Q: What does PBEsol give for NaIn₃P₂S₂ in P4̄m2?
A: The elastic modulus C13 is 36.15 GPa, the elastic modulus C33 is 64.94 GPa, the elastic modulus C44 is 12.68 GPa, the Poisson's ratio ν_H in the Hill approximation is 0.349, the longitudinal sound velocity v_l (polycrystalline) is 4.180 km/s and the isotropic aggregate V_S is 2.015 km/s.